[HSE06-D3(BJ)//r2SCAN+rVV10] α-cristobalite SiO₂(101) with a single-silanol surface concentration of 4.9 × 10¹⁴ cm⁻², reaction O-TaCl3(OH)* + H2O → O-TaCl2(OH)2* + HCl (co-reactant's ligand exchange; following O-H* + TaCl5 → O-TaCl4* + HCl and then O-TaCl4* + H2O → O-TaCl3(OH)* + HCl; the grafted Ta is bonded to one O and one OH of the surface), A_cell = 1.63 nm² (remark: not checked against measurements; includes a rearrangement of the surface): initial-state adsorption energy ΔE_ads (negative if energetically favourable) = -1.03 eV
[optB88-vdW//rev-vdW-DF2] reaction TiI4(g) + N2H4(g) → TiN(s) + 1/2 N2(g) + 4 HI(g) (remark: this method missed its lab check, putting depositions too far uphill): reaction energy (electronic) = 0.54 eV, ΔG at 200 °C with each gas at 1 bar = -1.51 eV, ΔG at 300 °C with each gas at 1 bar = -1.81 eV, ΔG at 400 °C with each gas at 1 bar = -2.12 eV
[r2SCAN+rVV10//rev-vdW-DF2] the reaction N2H4* → 2 NH2* on Ir(111) precovered with 1.9 (EtCp) per nm², 1.61 nm² cell (remark: the same calculation in rev-vdW-DF2 missed its lab check on clean surfaces' barriers): barrier height from the adsorbed reactant to the transition state = 0.43 eV, Ea of the reverse step, with the products adsorbed apart as the reference = 1.59 eV
[r2SCAN+rVV10 with PBEsol's Born charges and ε∞] anatase-phase TiO₂ with 2 Nd substituted for Ti and 1 O atom removed in a cell of 16 formula units, stress-free P1 cell, most stable atomic arrangement found, axes from the ideal anatase lattice (a ≤ b), evaluated for a single domain at 0 K with strain clamped (remark: this method missed its lab check; the anatase cell is partly reconstructed; functionals give different space groups; seems to include a switch that may be irreversible; the cell is polar, so this may be a frozen ferroelectric's response): a-axis relative permittivity between −1 and +1 MV/cm = 81.7, P(1 MV/cm) − P(0) along a in the stiffer sense = 5.51 μC cm⁻², energy storage density (ESD) at 1 MV/cm in the stiffer of the ±a directions = 2.73 J/cm³, P(1 MV/cm) − P(0) along a in the softer sense = 8.77 μC cm⁻², stored energy density at 1 MV/cm along a (softer field polarity) = 3.05 J/cm³
[HISS] Si dangling bond with three Si back-bonds in the presence of added CH₃, near the HfO₂/Si(001) interface, depth 0.6 Å in the Si, upper (001) face against HfO₂, interface 1 (remark: one site in one model; a nearby site is lower; a lower state of another sort isn't counted; the site was built around H, so may be tight; a lower structure may be missing; its depth differs with its charge; not checked against measurements): E_bind (> 0 for bound) with respect to free CH₃•, EF at VBM(Si) = 1.91 eV
[HSE06+rVV10 on r2SCAN+rVV10 geometries] lone Mn atom on free-standing graphene with a triangular tetravacancy (central C and its three neighbours missing) singly H-terminated at its 6 rim sites (remark: not checked against measurements): barrier to cross the sheet from its landing position = 0.87 eV
[r2SCAN+rVV10] amorphous InGaZnO₄ surface bearing 6.9 OH groups per nm², reaction O-H* + O-ZnEt* → (O)2Zn* + C2H6 (later ligand exchange; following O-H* + ZnEt2 → O-ZnEt* + C2H6; the grafted Zn is bonded to two O of the surface), in-plane supercell area 1.16 nm² (remark: not checked against measurements; one patch of a glass that a learned potential made): reaction energy to separated products at the most favorable site found = 0.67 eV
[r2SCAN meta-GGA] ordered Ga₀.₂₅Al₀.₇₅P (P4̄3m), substitutional Mo on the Ga site (Mo_Ga), ordered phase of the alloy: Bader charge on Mo for defect charge state q = +1 = 1.10 e, Bader charge on Mo for defect charge state q = -1 = 0.79 e
[r2SCAN+rVV10] vacuum-separated Hf₀.₅Zr₀.₅O₂ (101) slab containing 8 cation planes and constructed from the non-centrosymmetric orthorhombic structure (space group Pca2_1), polarization along the c axis, alternating Hf/Zr layers, coverage of 3 HCl per 37 Å² on each surface (remark: not checked against measurements): relative energy of the parent bulk polymorph, referenced to bulk monoclinic P21/c = 38.7 meV per cation
[transition-state theory on r2SCAN-D4//PBE0-D3(BJ)] gas-phase reaction Al(iPr-amd)3 + H2O → Al(OH)(iPr-amd)2 + HiPr-amd, iPr-amd: N,N'-diisopropylacetamidinato (remark: not checked against measurements; the barrier from the reactants' complex may be much higher): log10 of the rate per molecule in s⁻¹ at a co-reactant partial pressure of 100 Pa and 200 °C = -2.8, log10 of the rate per molecule in s⁻¹ at a co-reactant partial pressure of 100 Pa and 300 °C = -1.9, log10 of the rate per molecule in s⁻¹ at a co-reactant partial pressure of 100 Pa and 400 °C = -1.3
[optB88-vdW//rev-vdW-DF2] SiH₃CH₃(ads) → SiH₂CH₃(ads) + H(ads) on Si-terminated IrSi(011), axes b < a < c, at an Si precoverage of 7.6 nm⁻², slab cell with a surface area of 1.57 nm² (remark: the same calculation in rev-vdW-DF2 missed its lab check on clean surfaces' barriers; the clean surface's value is doubtful): transition-state energy relative to that on the clean surface, both referenced to the gas phase = 0.21 eV
[r2SCAN meta-GGA] amorphous In-Zn oxide (In:Zn = 1:1), O atom (bonded to 1 In and 3 Zn; 3.74 Å from the defect) at an O vacancy (charge +2; the missing O was bonded to 4 In; nearest metals In at 2.2 Å, In at 2.3 Å, In at 2.4 Å, In at 2.8 Å and Zn at 3.2 Å) (remark: such values missed their lab check; a learned potential made the glass; the sign means little, as η is near 1): ¹⁷O quadrupolar coupling constant C_Q = -3.06 MHz, quadrupolar asymmetry = 0.98
[r2SCAN+rVV10] Hf₀.₇₅Zr₀.₂₅O₂:Sc (Pca2₁, 12.5% cation-site substitution, 3.12% of O sites vacant for charge balance), zero external stress, one Hf₂₁Zr₇Sc₄O₆₂ SQS supercell, one domain, index 1 for the long axis and 3 for the polar axis, pointing along P relative to fluorite: unrelaxed-ion elastic constant C33 = 449 GPa
[PBEsol ΔSCF on r2SCAN geometries] alpha-alumina, pair made of substitutional La on the Al site and substitutional Si on the Al site (La_Al–Si_Al), charge -1, atom: O with 1 Si at 1.69 Å, 2 Al at 1.87 to 2.01 Å and 1 La at 2.42 Å, 1.7 Å from the defect (remark: such values missed their lab check): O 1s core-level binding energy shift from the defect-free crystal = -0.05 eV
[r2SCAN meta-GGA] amorphous In-Zn oxide (In:Zn = 2:1), Zn atom (with a share of the trapped electrons; neighbours O at 2.01, 2.04 and 2.09 Å; nearest metal In at 2.84 Å; 1.75 Å from the defect) at an O vacancy holding one H (charge -1; as H on metal; the missing O was bonded to 2 In and 2 Zn; nearest metals Zn at 1.8 Å, In at 1.8 Å, Zn at 2.3 Å, In at 2.3 Å and Zn at 3.3 Å) (remark: not checked against measurements; a learned potential made the glass; the structure isn't a minimum in HSE06; it may ionize in a larger cell; metals trap two of the electrons, and in HSE06 such forms are almost never as stable as charge +1; without the cell's charged background, about 0.2 eV higher per unit of positive charge; with the core hole its sign may differ): initial-state ΔBE(Zn 1s) vs. the Zn mean in the defect-free film = 0.71 eV, ΔEB(Zn 1s, initial state) with respect to the same site in the defect-free cell = 0.77 eV
[DD-PBE0 on HSE06 geometries] beta-gallium oxide, pair made of substitutional Ca on the Ga site and substitutional Fe on the Ga site (Ca_Ga–Fe_Ga), charge +1, spin 3/2, on the Ga site with 6 O at a mean 2.00 Å and the Ga site with 6 O at a mean 2.00 Å, about C1 symmetry, nucleus: Ca with 6 O at 2.14 to 2.35 Å, part of the defect, 3.13 Å from the atom with the most spin (remark: the ground state is unsure): ⁴³Ca quadrupolar coupling constant CQ = -4.34 MHz, site spin magnetisation (Voronoi-cell integration) = 0.003 electrons